Calculated properties

1. GeTe3Y (No. 162): r2SCAN+D3(BJ) wavenumber of the lowest-lying optical phonon at the Brillouin zone centre (negative if imaginary) 36.83 cm⁻¹
2. BBe2F2FrO3 (No. 155): BEEF-vdW wavenumber of the lowest-lying optical phonon at the Brillouin zone centre (negative if imaginary) 59.89 cm⁻¹